First-principles data

compound	symmetry	case	method	remark	result
AlMnNiRu	#216	+0.75% uniaxial strain along [001]	SCAN+rVV10	-	D(E) averaged from about 0.2 eV below to about 0.2 eV above E_F 0.477 states/eV per atom; average electron speed at the Fermi level 1.719 10⁵ m/s; spin polarisation near the Fermi level 82.85 %; highest spin magnetic moment among all atomic sites 3.418 Bohr magnetons; E(ε) − E(0) 0.433 meV atom⁻¹; axial stress under uniaxial loading (tensile positive) 1.721 GPa
ZrTi3Au4Al4	C2/m	-	PBEsol	-	bulk modulus 141 GPa
AsLaRu2Si	#107	-	HSE06	-	atomic volume 17.9 Å³/atom
In3Ga2As4Sb	R3m	-	rVV10	-	atomic volume 29.1 Å³/atom
HgV3	#223	-	rMS-RPBEl	-	D(E) averaged from about 0.2 eV below to about 0.2 eV above E_F 1.020 states/eV per atom; spin polarisation near the Fermi level -10.32 %; highest spin magnetic moment among all atomic sites 0.634 Bohr magnetons
BeHg3S4	#121	-	PBEsol	-	m_e* 0.07 m₀
ZrAl2Si	I-4m2	-	PBEsol	-	formation energy from the elements -0.51 eV/atom
CaO6SnY2	#146	+4.5% biaxial strain in the (10-10) plane	LDA	-	E(ε) − E(0) 34.55 meV atom⁻¹; mean biaxial stress (tension positive) 8.909 GPa
SSn4Sr2Te5	#12	-	r2SCAN	-	direction-averaged hole mass m_h (harmonic mean) 0.114 m₀; highest Gamma-point phonon wavenumber of the calculated cell 222.7 cm^-1
O4Sr	#15	-	r2SCAN	-	atomic volume 12.4 Å³/atom
Fe6GeLa3Si2	#12	-	HSE06	doubtful	formation energy from the elements -0.18 eV/atom
Fe3Ti2Y	#123	-	r2SCAN	without LO-TO splitting	maximum zone-center phonon frequency (no LO-TO splitting) 365 cm^-1
AuY3Zn2	#164	-	MACE-MPA-0 (machine-learned potential)	-	bulk modulus 64 GPa
As2NiPt	#164	-	LDA	-	atomic volume 15.4 Å³/atom
BeCd4SeTe4	#119	-	r2SCAN+rVV10+SOC	-	calculated min. direct gap 1.016 eV
MgSSeZn	#9	-	BEEF-vdW	-	energy of mixing ΔE_mix (reference states: MgZnSe2 and MgZnS2, both in space group I-42d) 5.493 meV atom⁻¹